Simulation summary

1. wurtzite-derived Mg2SbN3: rev-vdW-DF2 E_f -0.48 eV per atom
2. RhMg3Y (P2_1/m), (012) surface: r2SCAN work function φ 3.41 eV